DFT results

ZrAg₂TeO₆ (space group R3̄, no. 148), electron carriers by r2SCAN + SOC -> maximum S²σ/τ at 300 K 9.4 ×10¹⁰ W/(m K² s), maximum S²σ/τ at 600 K 29 ×10¹⁰ W/(m K² s), maximum S²σ/τ at 900 K 53 ×10¹⁰ W/(m K² s)
Y₂CoS₂O₁₄Te₂ (space group P1̄, no. 2), at 300 K by r2SCAN+U -> phonon frequency below which 50% of the heat is carried for a grain size of 100 nm 47 1/cm, phonon frequency below which 90% of the heat is carried for a grain size of 100 nm 238 1/cm
IrPSe (space group Pca2₁, no. 29) by r2SCAN -> mass-specific isochoric heat capacity at 298 K 0.215 J g⁻¹ K⁻¹
barium tantalum molybdenum nitride (Ba₂TaMoN₅) (space group Cmc2₁, no. 36) by r2SCAN -> vibrational Helmholtz free energy at 50 K 62 meV atom⁻¹, vibrational Helmholtz free energy at 100 K 59 meV atom⁻¹, vibrational Helmholtz free energy at 200 K 46 meV atom⁻¹, vibrational Helmholtz free energy at 298 K 25 meV atom⁻¹, vibrational Helmholtz free energy at 600 K -76 meV atom⁻¹, vibrational Helmholtz free energy at 1000 K -266 meV atom⁻¹
CaSF (space group Cmce, no. 64) by r2SCAN -> Ca-projected ⟨ωph⟩ 196 1/cm, S-projected ⟨ωph⟩ 238 1/cm, F-projected ⟨ωph⟩ 245 1/cm
LaYAs₂O₈ (space group I4̄, no. 82), at 600 K by r2SCAN -> lattice thermal conductivity along the a axis within a single 100 nm grain 3.0 W/(m K), b-axis κph within one 100 nm crystallite 3.0 W/(m K), single-grain lattice thermal conductivity κl (c axis, 100 nm grain) 2.1 W/(m K)
Ca₄P₂Te (space group I4̄2d, no. 122), at 600 K by r2SCAN+rVV10 -> lattice thermal conductivity along the a axis within a single 100 nm grain 0.91 W/(m K), b-axis κph within one 100 nm crystallite 0.91 W/(m K), single-grain lattice thermal conductivity κl (c axis, 100 nm grain) 1.2 W/(m K)
niobium rhodium sulfide (NbRhS₄) (space group Pmn2₁, no. 31) by r2SCAN+rVV10 -> upper bound on the polar well depth 3.2 meV atom⁻¹, E_nonpolar − E_polar 3.2 meV atom⁻¹